DFT results

GGA-PBEsol run on SrMgSi (space group Pnma, no. 62) finished: formation energy = -0.4 eV/atom
PET-MAD-S 1.6 (machine-learned potential) run on ordered Mg0.8Zn0.2Se (space group R-3m, no. 166) finished: formation energy = -1.3 eV/atom